Computed values

AlIn3Sb2Bi2 (space group No. 42) by LDA -> computed band-gap energy 0.00 eV
W3S8O (space group No. 65), pressure: 2 GPa by HSE06 -> computed band-gap energy 0.00 eV